DFT results

Formula; Space group; System; Method; Result
HfZrO; P21/c; (001) facet; r2SCAN; surface energy γ 2.03 J/m²
NaInTe2; I-42d; temperature: 300; Boltzmann equation in PET-MAD, on a structure that the potential relaxed and DFT didn't; "relative coherence contribution to the lattice thermal conductivity at 300 K (BTE, machine-learned potential) 16.03 %; τ_4ph⁻¹/τ_tot⁻¹ for heat-carrying phonons at T = 300 K (machine-learned potential, Boltzmann equation) 25.5 %; phonon MFP at 50% of cumulative κL at 300 K from the Boltzmann transport equation with an MLIP 8.9 nm; lattice thermal conductivity along the a axis at 300 K from the Boltzmann transport equation with a machine learning interatomic potential 0.76 W/m-K; lattice contribution to the thermal conductivity along b at 300 K (Boltzmann transport, ML interatomic potential) 0.76 W/m-K; lattice contribution to the c-axis thermal conductivity at 300 K from Boltzmann transport theory with a machine learning potential (MLP) 0.58 W/m-K"